DFT-r2SCAN run on Ga5Pt (space group I4/mcm) finished: interband ε2 averaged over 800–2500 nm = 36
r²SCAN+rVV10 run on C14H13NO3S (space group P-1) finished: electron occupation of the 2p subshell per carbon atom = 2.8, mean energy of the filled carbon 2p states measured from the valence band edge = -4.35 eV, electron occupation of the 1s subshell per hydrogen atom = 0.7, mean energy of the filled hydrogen 1s states measured from the valence band edge = -5.40 eV, electron occupation of the 2p subshell per oxygen atom = 4.7, mean energy of the filled oxygen 2p states measured from the valence band edge = -3.35 eV
r²SCAN+rVV10 run on ZrH2Cl6 (space group C2/c) finished: Vzz at the Zr nucleus = -3.04 ×10²¹ V/m², (Vxx − Vyy)/Vzz at the Zr site = 0.05, magnitude of CQ(Zr) = 13.0 MHz, frequency of the uppermost Zr NQR line = 3.88 MHz, Vzz at the H nucleus = 2.32 ×10²¹ V/m², (Vxx − Vyy)/Vzz at the H site = 0.02
r²SCAN+rVV10 run on ordered W0.5Mo0.5Te0.5Se1.5 (space group P3m1) finished: electron DOS mass mde = 1.4 m_e, Nc at 300 K = 4e+19 cm⁻³, gap to the next-higher conduction band = 0.26 eV, effective mass (holes) = 0.94 m_e, mh* (DOS) = 2.4 m_e, VB effective density of states at 300 K = 9.4e+19 cm⁻³
DFT-r2SCAN run on ScKH2As2O8 (space group C2/c) finished: elastic constant C44 = 22.7 GPa, elastic constant C55 = 22.5 GPa, elastic constant C66 = 36.3 GPa, elastic constant C15 = -4.6 GPa, elastic constant C25 = 1.9 GPa, elastic constant C35 = -10.4 GPa
r²SCAN+rVV10 run on MnSiTe3 (space group R-3) finished: heat of formation = -0.29 eV per atom
r²SCAN+U run on V2MnTeO7 (space group P-1) finished: dE_g/dP = -0.3 meV/GPa, calculated derivative of the band gap with respect to ln V = 0.02 eV, calculated hydrostatic deformation potential of the lowest direct gap (dE/d ln V) = -0.18 eV, d(log moment)/d(log volume) = 0.04, incompressibility K = 62.1 GPa
r²SCAN+rVV10 run on CuLa6Se5 (space group C2/m) finished: average Bader charge of La = 1.52 e, average Bader charge of Cu = -1.68 e, average Bader charge of Se = -1.48 e
DFT-r2SCAN run on AlZr5Sc2 (space group Amm2) finished: optical reflectivity R at 450 nm = 56 %, optical reflectivity R at 550 nm = 56 %, optical reflectivity R at 633 nm = 59 %, optical reflectivity R at 650 nm = 59 %
DFT-r2SCAN run on TiP-type ZrAs finished: elastic constant C11 = 187 GPa, elastic constant C12 = 86.5 GPa, elastic constant C13 = 94.7 GPa, elastic constant C33 = 217 GPa, elastic constant C44 = 114 GPa
r²SCAN shifted to the HSE06 gap run on Mg3(AsO4)2 (space group P21/c) finished: long-wavelength index of refraction = 1.61, high-frequency dielectric constant ε∞ = 2.61, n(589 nm) = 1.63, birefringence Δn at long wavelengths = 0.027, Δn(589 nm) = 0.029, V-number = 59
DFT-HSE06 run on Sr6Ru3O14 (space group P3) finished: electron band mass = 15.00 m_e
DFT-r2SCAN run on Al2Ga3Zn3 (space group P-1) finished: electron occupation of the 3d subshell per zinc atom = 9.9, DOS-weighted average of E − EF over occupied Zn 3d states = -7.90 eV, electron occupation of the 4s subshell per gallium atom = 1.3, DOS-weighted average of E − EF over occupied Ga 4s states = -6.13 eV, electron occupation of the 4p subshell per gallium atom = 2.5, DOS-weighted average of E − EF over occupied Ga 4p states = -4.08 eV
r²SCAN+U run on Eu3Mn2AmO8 (space group Amm2) finished: heat of formation = -2.89 eV per atom
r²SCAN+U run on Rb3Y2PuO6 (space group C2/m) finished: Pu-site μ_spin magnitude (incl. SOC) = 4.25 μB
r²SCAN+rVV10 run on C14H10O4Sn (space group P-1) finished: Vzz at the Sn nucleus = -27.3 ×10²¹ V/m², (Vxx − Vyy)/Vzz at the Sn site = 0.55